Crystal, Symmetry, Theory, Energy separation ΔE to the next valence band [eV]
monoclinic C13H10BF2N3, Cc, r2SCAN+rVV10, 0.00
orthorhombic K2P2S6, Immm, r2SCAN+rVV10, 0.14
CsInThCl6, P-31c, r2SCAN+rVV10, 0.00
tetragonal K2Na(NH2)3, P4_2/m, r2SCAN, 0.00
KLiCdSe2, P3m1, r2SCAN+rVV10, 0.00
monoclinic CsTlAs, C2/m, r2SCAN+rVV10, 1.65
tetragonal ordered Mg2Sn0.5Si0.5, P4/mmm, r2SCAN, 0.00
monoclinic LiMgBeH5, C2/c, r2SCAN, 0.58
Rb2MoO3(SeO3), Pnma, r2SCAN, 0.00
Ba3AgBiO6, R-3c, r2SCAN, 0.00
perovskite CoInO3, Pnma, r2SCAN+U, 0.00
rhombohedral Y3Ag3TiSe8, R-3m, r2SCAN+rVV10, 0.00
triclinic ordered Hf0.25Zr0.75O2, P-1, r2SCAN, 0.13
Cs2CO3, P21/c, r2SCAN, 0.00
monoclinic C10H14O2, P2_1/c, r2SCAN+rVV10, 0.00
tetragonal CsKHgO2, I4mm, r2SCAN, 0.00
orthorhombic Ba3WN4, Pbca, r2SCAN, 0.00
BaBOF3, P21/c, r2SCAN, 0.00
monoclinic BiMgSe2I, C2/m, r2SCAN+rVV10, 0.07
monoclinic ordered Ba1.5Sr0.5MgSi2O7, Cm, r2SCAN, 0.00
monoclinic AgBiGe2O6, C2/c, r2SCAN, 0.13
monazite-type bismuth phosphate, P2_1/c, r2SCAN, 0.11
monoclinic Tl2B2Se7, C2/c, r2SCAN+rVV10, 0.05
monoclinic ZnGe2Cl6, C2/c, r2SCAN+rVV10, 0.04
monoclinic Cs3LaAc2S6, C2/m, r2SCAN+rVV10, 0.00
rhombohedral KScSeS, R3m, r2SCAN, 0.00
Rb2AgInBr6, P21/c, r2SCAN+rVV10, 0.00
cubic Ba2LaBiO6, Fm-3m, r2SCAN, 0.00
monoclinic KBiTe2O8, C2/c, r2SCAN, 0.53
orthorhombic Mg2HgS3, Fdd2, r2SCAN, 0.00
FrTa(PO4)2, C2/m, r2SCAN, 0.08
Fr3KTe2, P-4m2, r2SCAN+rVV10, 0.05